DFT results

## MnNiPO5 [C2/c, #15]
r2SCAN results
maximum spin magnetic moment on a single atom: 3.800 Bohr magnetons